{"formula": "Y5Cu4Bi3", "sg": "P-3m1", "xc": "DFT-r2SCAN", "enthalpy of formation [eV atom⁻¹]": -0.6}